Ga₅AlP₆ (space group Cm, #8), uniaxial strain ∥ [010]: -3% by HSE06@PBE → theoretical electronic band gap 2.06 eV